* Pd$_7$ZnAs$_2$Te$_2$ (I4/mmm, no. 139), neutral missing palladium atom (v$_{\mathrm{Pd}}$) (10-fold site), 24-atom supercell: vdW-DF-C09 DOS near E$_F$ (about ±0.4 eV) 0.435 states/eV per atom
* YFeIrSi$_2$(100) surface (I$\bar{4}$m2, no. 119), film thickness 6.0 Å: PBEsol (remark: doubtful) spin polarization P close to the Fermi level -28.39 %
* LaRhIn2 (Cmcm), (001) surface, 11.9 Å film: r²SCAN+SOC (remark: doubtful: it includes the strain energy of another functional's geometry) surface energy γ 1.17 J/m2
* Y$_3$RhPd$_2$InSn$_2$ (Amm2, no. 38): r²SCAN+SOC (remark: doubtful: it includes the strain energy of another functional's geometry) heat of formation -0.97 eV per atom
* Ga3B5N4As4 (Cm), neutral Ga-on-As antisite (site 4 of 4), 32-atom cell: r2SCAN (remark: doubtful: the result may have an error that comes from the set-up or the analysis) average outward displacement of the defect's nearest neighbors 0.216 Å
* ZrAg$_2$In (P4mm, no. 99), neutral silver-on-indium antisite (Ag$_{\mathrm{In}}$), 32-atom supercell, referenced to the pure elements: r²SCAN+SOC (remark: doubtful: it includes the strain energy of another functional's geometry) formation energy E$_f$ 0.53 eV
* CaMg8 (I4/mmm), Li substituting for Mg (next to 1 Ca and 11 Mg), 1 in 24: r²SCAN+D3(BJ) DOS near E$_F$ (about ±0.4 eV) 0.443 states/eV per atom
* Hf2S3Se (P3m1): r²SCAN+D3(BJ) a-axis length 3.659 Å, c 23.86 Å
* Y6PdIn2 (P-62m): r²SCAN+SOC DOS near E$_F$ (about ±0.4 eV) 1.287 states/eV per atom
* CaYCu$_2$Ga$_4$(110) surface (Amm2, no. 38), film thickness 7.1 Å: r2SCAN workfunction 3.14 eV
* Ti$_3$CrN$_4$ (Cmmm, no. 65): MACE-MPA-0 (machine-learned potential) cell volume per atom 9.2 A^3/atom
* MnTiVSe4 (P1), Ru substituting for Ti, 1 in 4: r2SCAN net μ$_{spin}$ per cell 0.000 Bohr magnetons, highest spin moment of any atom 4.347 Bohr magnetons